First-principles data

[r²SCAN+rVV10] HgCd2PoTe2 (space group P3m1), (11-20) surface plane: surface energy per unit area = 0.31 J/m^2
[r2SCAN meta-GGA] MoTcB4 (space group Pmmn), (111) surface plane: surface energy per unit area = 3.18 J/m^2
[r²SCAN+rVV10] (BF3)(PF3) (space group P212121), (211) surface plane: surface energy per unit area = 0.09 J/m^2
[r²SCAN+rVV10] D024 ZrPt3 (space group P63/mmc), (0001) surface: surface energy per unit area = 2.27 J/m^2
[r2SCAN meta-GGA] CaGaC3 (space group P63/mmc), (0001) surface: surface energy per unit area = 0.55 J/m^2
[r2SCAN meta-GGA] Li2RuSi3 (space group P63/mmc), (10-10) surface: surface energy per unit area = 0.84 J/m^2
[r2SCAN meta-GGA] Re2C (space group P63/mmc), (20-21) surface plane: surface energy per unit area = 3.86 J/m^2
[r2SCAN meta-GGA] HfNb2C3 (space group P4/nmm), (001) surface plane: surface energy per unit area = 1.53 J/m^2
[r2SCAN meta-GGA] Ta2Nb4PtAl (space group Pmmm), (110) surface plane: surface energy per unit area = 2.57 J/m^2
[r2SCAN meta-GGA] LiPdF5 (space group C2/c), (110) surface (remark: perhaps lowered by a distortion): surface energy per unit area = 0.77 J/m^2
[r²SCAN+U] LiFe2GaRh2O8 (space group P212121), (101) surface plane: surface energy per unit area = 1.71 J/m^2
[r²SCAN+rVV10] NaLi3Ag2Sb2 (space group P-4m2), (101) surface (remark: may be polar): surface energy per unit area = 0.64 J/m^2